Simulation summary

Formula & Symmetry & Case & Method & Remark & Result \\
\hline
W(110) with one atom added on the surface & - & reaction W(CO)* + CO(g) → W(CO)2* at the added W atom (originally bonded to 4 W), 1.77 nm² surface cell & rev-vdW-DF2//r2SCAN+rVV10 & not checked against measurements; a state may be metastable & reaction energy of the ligand's uptake -2.48 eV \\
wet-chemical Ge-Si bond oxidation in SiGe (GeH$_{2}$(OH)-SiH$_{3}$ cluster) by aqueous H$_{2}$O$_{2}$ containing HF & - & 3 extra explicit H2O, preassociated etchant at 1 mol/L, multistep oxidation & ωB97M-V/C-PCM//B3LYP-D4 & this method missed its lab check; the change with temperature is unreliable; ωB97M-V's barriers for Ge and SiGe are far above those from measured etch rates & log10 of the Eyring rate per bond in s⁻¹ (80 °C, 1 mol/L of preassociated etchant) -1.2 \\
H transfer to the surface, AlH$_{2}$(N(CH$_{3}$)$_{2}$)* → AlH(N(CH$_{3}$)$_{2}$)* + H*, on Al-terminated Ni$_{2}$Al$_{3}$(10$\bar{1}$1) & - & - & optB88-vdW//rev-vdW-DF2 & the same calculation in rev-vdW-DF2 missed its lab check & activation barrier from the adsorbed reactant 0.55 eV; energy of the transition state relative to the gas-phase reactant -2.15 eV \\
gallium antimonide-I & - & H in an interstitial position, charge state +1 & r2SCAN & rough, as an atom is too loosely held to be harmonic & on-site force constant of H (softest direction) 0.4 eV/Å²; on-site force constant of H (intermediate direction) 0.4 eV/Å²; on-site force constant of H (stiffest direction) 11.7 eV/Å² \\
Ir substituting for Ta in amorphous Ru$_{50}$Ta$_{50}$ & - & mean value over the sites sampled & PBEsol on r2SCAN geometries & not checked against measurements; a learned potential made the glass; only 1 site gave a value; sites were chosen for an easy hop of the host's atom & barrier to hop into a neighbouring Ta vacancy 1.43 eV \\
CHCHCHCHCCHCH* → CHCHCCHCCHCH* + H* on Al/Cu-terminated η2-CuAl(001) (axes b < c < a) & - & - & RPBE//rev-vdW-DF2 & not checked against measurements & reaction energy (each species adsorbed separately) -0.04 eV \\
amorphous In-Zn oxide (In:Zn = 2:1) & - & O atom (bonded to 3 In and 1 Zn; 3.63 Å from the defect) at an O vacancy (charge +2; the missing O was bonded to 4 In; nearest metals In at 2.4 Å, In at 2.4 Å, In at 2.7 Å, In at 2.9 Å and Zn at 3.6 Å) & r2SCAN & such values missed their lab check; a learned potential made the glass & quadrupole coupling C_Q of ¹⁷O -1.80 MHz; field-gradient asymmetry η 0.65 \\
fluorinated monoclinic ZrO2(001), with 7.5 bridging F per nm², after replacing 2.8 O per nm² by 2 F each & - & removal of one surface atom as ZrF4(g), 1.07 nm² cell & HSE06//r2SCAN+rVV10 & not checked against measurements; a rebuilt layer, which a real surface needn't reach; an upper bound & removal energy (at the easiest site found, with any ligands taken from the surface) 3.38 eV \\
Al4Sb3As & P-43m & Au on Al's site, an ordered alloy & DD-RSH-CAM & spin-orbit coupling matters here, and is left out; less sure for a partly filled d or f shell & transition level above valence band (0/-1) 0.46 eV; transition level below conduction band (0/-1) 1.01 eV; transition level above valence band (-1/-2) 0.91 eV; transition level below conduction band (-1/-2) 0.56 eV \\
AlP (F-43m) with Be on 3.12% of the Al sites (7.6×10²⁰ cm⁻³) & - & periodic array of neutral dopants, at the undoped r2SCAN lattice, no spin-orbit coupling & LAK on r2SCAN geometries & not checked against measurements & shift of the valence band edge on doping (aligned at the host's cores) 0.100 eV; spectral weight kept by the valence band edge 98 %; share of the valence band edge on Be 1.1 %; shift of the conduction band edge on doping (aligned at the host's cores) 0.078 eV; spectral weight kept by the conduction band edge 100 %; share of the conduction band edge on Be 0.7 % \\
bixbyite indium(III) oxide & - & Al atom occupying an In lattice site, charge 0, S6 symmetry, local vibrational mode: the only one, in a phonon gap & PBEsol at r2SCAN's lattice & its lab check passed, but had no case like this & harmonic wavenumber 275 cm-1 \\
β-ZrF$_{4}$ ($\bar{1}$11) surface & - & reaction ZrH3* + F* + SiH4(g) → ZrH4* + SiH3F(g) at a top Zr atom (originally bonded to 6 F), 1.80 nm² surface cell & ωB97M-V//r2SCAN+rVV10 & not checked against measurements & reaction energy of the ligand's uptake 0.36 eV \\